First-principles data

r2SCAN run on InP (001) covered by C49-TiSi2 finished: specific interface energy γ_i = 0.510 J/m²
r2SCAN run on SiGe (001) covered by Y3Si5 finished: specific interface energy γ_i = 0.659 J/m²
r2SCAN run on InP (110) covered by PtSi finished: specific interface energy γ_i = 0.792 J/m²
r2SCAN run on Ge (111) covered by ZrN finished: specific interface energy γ_i = 1.80 J/m²